Computed values

* Co₄FeSi₃ in #65: PET-OMat-S (machine-learned potential) (remark: doubtful: the cell and its end members may not have kept one structure) enthalpy of mixing ΔH_mix from the Cmmm end members Fe₅Si₃ and Co₅Si₃ 8.071 meV atom⁻¹